Crystal, Symmetry, Functional, E_form [eV per atom]
W3BC4, R3m, DFT-PBE, 0.18
CsNbF6, P63/mmc, DFT-HSE06, -3.31
Cs2TlBiCl6, P21/c, r2SCAN+rVV10, -1.73
KScF4, Amm2, DFT-r2SCAN, -3.86
Cr2MoO6, P42/mnm, DFT-PBE, -1.95
RaBaBr4, P21/m, r2SCAN+rVV10, -2.53
Ni2MnTeO6, R3, DFT-r2SCAN, -1.33
inverse spinel MgGa2O4, Imma, DFT-r2SCAN, -2.39